{"compound": "hydroxylated monoclinic HfO2(001), with 7.6 bridging OH per nm², then modified (OH replaced by Br: 5.7 per nm²)", "system": "recoil ejection of HfBr from the surface, kick along the outward normal to the group HfBr as a whole with ligands that it shared with its neighbours, which has 4 Hf-O, 1 Hf-Br and 1 Br-Hf bonds to the surface and whose Hf lies 2.67 Å below the highest atom, 1.06 nm² cell at 0 K", "method": "r2SCAN molecular dynamics", "remark": "not checked against measurements; may be off, as the trajectory didn't conserve energy well; it passes close to another atom; the threshold for a recoil of one of its atoms alone could be quite different", "threshold recoil energy for ejection of Hf as HfBr2O [eV]": 15.6}
{"compound": "initially bare TiN(111), ending in Ti, then modified (N replaced by 3 Cl: 3.2 per nm²)", "system": "recoil ejection of Cl from the surface, kick along the outward normal to the Cl atom, which has 3 Cl-Ti bonds to the surface and is outermost, 0.93 nm² cell at 0 K", "method": "r2SCAN molecular dynamics", "remark": "not checked against measurements", "threshold energy for recoil ejection [eV]": 4.84, "threshold recoil energy normalized to the frozen-atom removal energy": 1.03}
{"compound": "H-terminated Si(111) (one H per surface Si) after addition of 5.2 HCl per nm²", "system": "recoil ejection of SiHCl2 from the surface, kick along the outward normal to the group SiHCl2 as a whole, which has 1 Si-Si bond to the surface and whose Si lies 2.82 Å below the highest atom, 1.15 nm² cell at 0 K", "method": "r2SCAN molecular dynamics", "remark": "this method missed its lab check on differences between elements' cohesive energies; may be off, as the trajectory didn't conserve energy well; the threshold for a recoil of one of its atoms alone could be quite different", "threshold energy for recoil ejection [eV]": 4.82, "threshold recoil energy normalized to the frozen-atom removal energy": 1.64}
{"compound": "rearranged form of amorphous InGaZnO4 with OH, then modified (OH replaced by Br: 5.2 per nm²)", "system": "recoil ejection of GaBr from the surface, kick along the outward normal to the group GaBr as a whole with ligands that it shared with its neighbours, which has 4 Ga-O and 1 Br-In bonds to the surface and whose Ga lies 2.33 Å below the highest atom, 1.16 nm² cell at 0 K", "method": "r2SCAN molecular dynamics", "remark": "not checked against measurements; may be off, as the trajectory didn't conserve energy well; it probably has to squeeze past another atom; a learned potential made the glass; the threshold for a recoil of one of its atoms alone could be quite different", "threshold recoil energy for ejection of Ga as GaBrO [eV]": 16.5}
{"compound": "AlN(0001), with three F for every four top Al atoms", "system": "recoil ejection of AlF from the surface, kick along the outward normal to the group AlF as a whole with ligands that it shared with its neighbours, which has 3 Al-N, 1 Al-F and 1 F-Al bonds to the surface and whose Al lies 1.69 Å below the highest atom, 1.00 nm² cell at 0 K", "method": "r2SCAN molecular dynamics", "remark": "not checked against measurements; it passes close to another atom; the threshold for a recoil of one of its atoms alone could be quite different", "threshold recoil energy for ejection of Al as AlF2 [eV]": 12.8}
{"compound": "N-modified Cu(111) (18.2 N nm⁻² added to the bare surface)", "system": "recoil ejection of N from the surface, kick along the outward normal to the N atom, which has 4 N-Cu bonds to the surface and is outermost, 0.66 nm² cell at 0 K", "method": "r2SCAN molecular dynamics", "remark": "this method missed its lab check on differences between elements' cohesive energies; may be off, as the trajectory didn't conserve energy well", "threshold energy for recoil ejection [eV]": 6.19, "threshold recoil energy normalized to the frozen-atom removal energy": 1.11}
{"compound": "fluorinated Al2O3(0001) (α phase) with 5.1 terminal and 5.1 bridging F atoms/nm²", "system": "recoil ejection of AlF from the surface, kick along the outward normal to the group AlF as a whole with ligands that it shared with its neighbours, which has 5 Al-O and 2 F-Al bonds to the surface and whose Al lies 3.24 Å below the highest atom, 1.37 nm² cell at 0 K", "method": "r2SCAN molecular dynamics", "remark": "not checked against measurements; it probably has to squeeze past another atom; the threshold for a recoil of one of its atoms alone could be quite different", "threshold recoil energy for ejection of Al as AlF2 [eV]": 32.6}
{"compound": "O-modified Al(110) (2.2 O nm⁻² added to the bare surface)", "system": "recoil ejection of O from the surface, kick along the outward normal to the O atom, which has 3 O-Al bonds to the surface and is outermost, 0.90 nm² cell at 0 K", "method": "r2SCAN molecular dynamics", "remark": "this method missed its lab check on differences between elements' cohesive energies", "threshold energy for recoil ejection [eV]": 9.19, "threshold recoil energy normalized to the frozen-atom removal energy": 1.24}
{"compound": "α-cristobalite SiO2(101) (4.9 single Si–OH per nm²) modified with HCl at 3.7 nm⁻²", "system": "recoil ejection of H from the surface, kick along the outward normal to the H atom and not to its ligands, which has 1 H-Cl bond to the surface or its ligands and lies 0.40 Å below the highest atom, 1.63 nm² cell at 0 K", "method": "r2SCAN molecular dynamics", "remark": "not checked against measurements", "threshold energy for recoil ejection [eV]": 5.96, "threshold recoil energy normalized to the frozen-atom removal energy": 1.35}
{"compound": "one-layer MoS2 bearing 1.4 added F atoms per nm²", "system": "recoil ejection of F from the surface, kick along the outward normal to the F atom, which has 1 F-S bond to the surface and is outermost, 1.40 nm² cell at 0 K", "method": "r2SCAN molecular dynamics", "remark": "not checked against measurements; the fragment may still share charge with the slab where its flight was stopped", "threshold energy for recoil ejection [eV]": 2.64, "threshold recoil energy normalized to the frozen-atom removal energy": 1.09}
{"compound": "fluorinated monoclinic ZrO2(001) with 7.5 bridging F per nm²", "system": "recoil ejection of ZrF from the surface, kick along the outward normal to the group ZrF as a whole with ligands that it shared with its neighbours, which has 4 Zr-O, 1 Zr-F and 1 F-Zr bonds to the surface and whose Zr lies 1.14 Å below the highest atom, 1.07 nm² cell at 0 K", "method": "r2SCAN molecular dynamics", "remark": "not checked against measurements; may be off, as the trajectory didn't conserve energy well; it passes close to another atom; the threshold for a recoil of one of its atoms alone could be quite different", "threshold recoil energy for ejection of Zr as ZrF2O [eV]": 12.0}
{"compound": "bare wurtzite ZnO(10-10)", "system": "recoil ejection of Zn from the surface, kick 25° from the outward normal at a random open azimuth to the Zn atom, which has 3 Zn-O bonds to the surface and lies 0.34 Å below the highest atom, 1.34 nm² cell at 0 K", "method": "r2SCAN molecular dynamics", "remark": "not checked against measurements", "threshold energy for recoil ejection [eV]": 9.42, "threshold recoil energy normalized to the frozen-atom removal energy": 1.46}
{"compound": "Cl-modified Mo(110) (4.8 Cl nm⁻² added to the bare surface)", "system": "recoil ejection of MoCl2 from the surface, kick along the outward normal to the group MoCl2 as a whole with ligands that it shared with its neighbours, which has 10 Mo-Mo and 4 Cl-Mo bonds to the surface and whose Mo lies 1.82 Å below the highest atom, 0.84 nm² cell at 0 K", "method": "r2SCAN molecular dynamics", "remark": "this method missed its lab check on differences between elements' cohesive energies; the threshold for a recoil of one of its atoms alone could be quite different", "threshold energy for recoil ejection [eV]": 9.60, "threshold recoil energy normalized to the frozen-atom removal energy": 0.94}